First-principles data

Formula  Space group  Functional  Magnetization M [μB/atom]
tetragonal Li$_{2}$CoIn$_{8}$  P4/mmm  DFT (r2SCAN)  0.0
orthorhombic Nb$_{8}$Fe  Fmmm  DFT (r2SCAN)  0.0
tetragonal TiPdCuAu  I$\bar{4}$m2  DFT (r2SCAN)  0.2
triclinic AgTeO$_{4}$  P$\bar{1}$  DFT (r2SCAN)  0.0
hexagonal U$_{2}$OsAl$_{3}$  P6$_{3}$/mmc  DFT (r2SCAN)  0.9
monoclinic NaFeN  P2$_{1}$/c  DFT (r2SCAN)  0.0
CuCdCr4O8  I-4m2  r2SCAN+U  0.0
orthorhombic RbCdPuTe$_{3}$  Cmcm  r2SCAN+rVV10  0.8
tetragonal Fe$_{2}$CoPdPt$_{4}$  P4mm  DFT (r2SCAN)  1.3
Hf3MnN  Cmcm  DFT (r2SCAN)  0.0
tetragonal WCr$_{3}$  P4/mmm  DFT (r2SCAN)  0.0
orthorhombic Na$_{2}$AlUS$_{5}$  Cmc2$_{1}$  DFT (r2SCAN)  0.0
orthorhombic Y$_{4}$NiTe  Pnma  DFT (r2SCAN)  0.3
Ni2Pt3Ag  P4/mmm  DFT (r2SCAN)  0.5
MgMnV4O12  C2  r2SCAN+U  0.3
monoclinic BiZnFeO$_{5}$  P2$_{1}$/c  r2SCAN+U  0.0
trigonal MnS$_{2}$O$_{6}$F$_{2}$  P$\bar{3}$  r2SCAN+U+rVV10  0.0
rhombohedral Sc$_{3}$Fe$_{2}$Co$_{7}$  R$\bar{3}$m  DFT (r2SCAN)  1.2
Zr5Fe4Zn  P4/mmm  DFT (r2SCAN)  0.0
orthorhombic SrCe$_{2}$O$_{4}$  Pnma  r2SCAN+U  0.3
Gd4B2N5  C2/m  DFT (r2SCAN)  0.0
trigonal BaInOsO$_{6}$  P312  DFT (r2SCAN)  0.0
triclinic NaPuH$_{2}$Br$_{8}$  P$\bar{1}$  r2SCAN+rVV10  0.0
Co2RhTe6  C2/m  DFT (r2SCAN)  0.0